| compound | symmetry | case | functional | remark | result |
|---|---|---|---|---|---|
| orthorhombic Mg₃Se₂S | Immm | holes | HSE06 + spin-orbit coupling | - | Seebeck coefficient at 600 K (doping 1e+18 per cm³) 659 μV/K; Seebeck coefficient at 600 K (doping 1e+19 per cm³) 461 μV/K; Seebeck coefficient at 600 K (doping 1e+20 per cm³) 269 μV/K; Seebeck coefficient at 600 K (doping 1e+21 per cm³) 109 μV/K |
| monoclinic Sr₂SiSe₂S₂ | P2₁/m | holes | HSE06 + spin-orbit coupling | - | Seebeck coefficient at 600 K (doping 1e+18 per cm³) 666 μV/K; Seebeck coefficient at 600 K (doping 1e+19 per cm³) 468 μV/K; Seebeck coefficient at 600 K (doping 1e+20 per cm³) 271 μV/K; Seebeck coefficient at 600 K (doping 1e+21 per cm³) 92 μV/K |
| triclinic GaPO₃S | P1 | holes | HSE06 + spin-orbit coupling | - | Seebeck coefficient at 600 K (doping 1e+18 per cm³) 785 μV/K; Seebeck coefficient at 600 K (doping 1e+19 per cm³) 586 μV/K; Seebeck coefficient at 600 K (doping 1e+20 per cm³) 388 μV/K; Seebeck coefficient at 600 K (doping 1e+21 per cm³) 192 μV/K |
| triclinic CuScW₂O₈ | P1̄ | negative charge carriers (e⁻) | r2SCAN + spin-orbit coupling | The undoped crystal's own electrons and holes change the coefficient by 10 μV/K or more up to 10¹⁹ per cm³ at 900 K, and the second set's often at heavier doping and lower temperature too. Those values hang on the gap, and on giving electrons and holes the same relaxation time. r2SCAN usually makes a gap too narrow. HSE06 gives these bands a gap of 2.08 eV | Seebeck coefficient at 600 K (doping 1e+18 per cm³) -752 μV/K; Seebeck coefficient at 600 K (doping 1e+19 per cm³) -554 μV/K; Seebeck coefficient at 600 K (doping 1e+20 per cm³) -357 μV/K; Seebeck coefficient at 600 K (doping 1e+21 per cm³) -168 μV/K |
| orthorhombic disilver selenide (Ag₂Se) | Pnma | negative charge carriers (e⁻) | r2SCAN + spin-orbit coupling | The undoped crystal's own electrons and holes change the coefficient by 10 μV/K or more up to 10¹⁹ per cm³ at 300 K, up to 10²⁰ at 600 K and up to 10²⁰ at 900 K, and the second set's often at heavier doping and lower temperature too. Those values, of which some even have their sign reversed, hang on the gap, and on giving electrons and holes the same relaxation time. r2SCAN usually makes a gap too narrow. HSE06 gives these bands a gap of 0.28 eV | Seebeck coefficient at 600 K (doping 1e+18 per cm³) 18 μV/K; Seebeck coefficient at 600 K (doping 1e+19 per cm³) -5 μV/K; Seebeck coefficient at 600 K (doping 1e+20 per cm³) -87 μV/K |
| CaBi2PdO6 | R3 | electrons | HSE06 + spin-orbit coupling | - | Seebeck coefficient at 600 K (doping 1e+18 per cm³) -673 μV/K; Seebeck coefficient at 600 K (doping 1e+19 per cm³) -475 μV/K; Seebeck coefficient at 600 K (doping 1e+20 per cm³) -280 μV/K; Seebeck coefficient at 600 K (doping 1e+21 per cm³) -110 μV/K |
| orthorhombic strontium metatantalate (SrTa₂O₆) | Pnma | negative charge carriers (e⁻) | r2SCAN + spin-orbit coupling | - | Seebeck coefficient at 600 K (doping 1e+18 per cm³) -653 μV/K; Seebeck coefficient at 600 K (doping 1e+19 per cm³) -455 μV/K; Seebeck coefficient at 600 K (doping 1e+20 per cm³) -263 μV/K; Seebeck coefficient at 600 K (doping 1e+21 per cm³) -108 μV/K |
| YAG (yttrium aluminium garnet) | - | holes | r2SCAN + spin-orbit coupling | - | Seebeck coefficient at 600 K (doping 1e+18 per cm³) 778 μV/K; Seebeck coefficient at 600 K (doping 1e+19 per cm³) 579 μV/K; Seebeck coefficient at 600 K (doping 1e+20 per cm³) 382 μV/K; Seebeck coefficient at 600 K (doping 1e+21 per cm³) 190 μV/K |
| BaSrCr2O8 | R-3 | electrons | r2SCAN + spin-orbit coupling | The electrons are so heavy that they may hop rather than move in bands, which the calculation assumes | Seebeck coefficient at 600 K (doping 1e+18 per cm³) -875 μV/K; Seebeck coefficient at 600 K (doping 1e+19 per cm³) -677 μV/K; Seebeck coefficient at 600 K (doping 1e+20 per cm³) -478 μV/K; Seebeck coefficient at 600 K (doping 1e+21 per cm³) -279 μV/K |
| monoclinic BaSc₂Si₃O₁₀ | P2₁/m | holes | HSE06 + spin-orbit coupling | The holes are so heavy that they may hop rather than move in bands, which the calculation assumes | Seebeck coefficient at 600 K (doping 1e+18 per cm³) 776 μV/K; Seebeck coefficient at 600 K (doping 1e+19 per cm³) 578 μV/K; Seebeck coefficient at 600 K (doping 1e+20 per cm³) 380 μV/K; Seebeck coefficient at 600 K (doping 1e+21 per cm³) 185 μV/K |
| trigonal SrCd₂Sb₂ | P3̄m1 | negative charge carriers (e⁻) | HSE06 + spin-orbit coupling | - | Seebeck coefficient at 600 K (doping 1e+18 per cm³) -399 μV/K; Seebeck coefficient at 600 K (doping 1e+19 per cm³) -252 μV/K; Seebeck coefficient at 600 K (doping 1e+20 per cm³) -86 μV/K |
| monoclinic Sr₂Zn₂As₃ | C2/m | holes | HSE06 + spin-orbit coupling | - | Seebeck coefficient at 600 K (doping 1e+18 per cm³) 534 μV/K; Seebeck coefficient at 600 K (doping 1e+19 per cm³) 352 μV/K; Seebeck coefficient at 600 K (doping 1e+20 per cm³) 157 μV/K; Seebeck coefficient at 600 K (doping 1e+21 per cm³) 16 μV/K |
| orthorhombic BaCuScS₃ | Cmcm | holes | HSE06 + spin-orbit coupling | - | Seebeck coefficient at 600 K (doping 1e+18 per cm³) 599 μV/K; Seebeck coefficient at 600 K (doping 1e+19 per cm³) 403 μV/K; Seebeck coefficient at 600 K (doping 1e+20 per cm³) 225 μV/K; Seebeck coefficient at 600 K (doping 1e+21 per cm³) 93 μV/K |
| 2H-molybdenum(IV) telluride | - | negative charge carriers (e⁻) | HSE06 + spin-orbit coupling | - | Seebeck coefficient at 600 K (doping 1e+18 per cm³) -677 μV/K; Seebeck coefficient at 600 K (doping 1e+19 per cm³) -479 μV/K; Seebeck coefficient at 600 K (doping 1e+20 per cm³) -286 μV/K; Seebeck coefficient at 600 K (doping 1e+21 per cm³) -120 μV/K |
| cubic beryllium monoxide (BeO) | F4̄3m | negative charge carriers (e⁻) | r2SCAN + spin-orbit coupling | - | Seebeck coefficient at 600 K (doping 1e+18 per cm³) -586 μV/K; Seebeck coefficient at 600 K (doping 1e+19 per cm³) -388 μV/K; Seebeck coefficient at 600 K (doping 1e+20 per cm³) -199 μV/K; Seebeck coefficient at 600 K (doping 1e+21 per cm³) -61 μV/K |
| tetragonal Ca₄SbAsO | I4mm | holes | r2SCAN + spin-orbit coupling | - | Seebeck coefficient at 600 K (doping 1e+18 per cm³) 538 μV/K; Seebeck coefficient at 600 K (doping 1e+19 per cm³) 344 μV/K; Seebeck coefficient at 600 K (doping 1e+20 per cm³) 177 μV/K; Seebeck coefficient at 600 K (doping 1e+21 per cm³) 65 μV/K |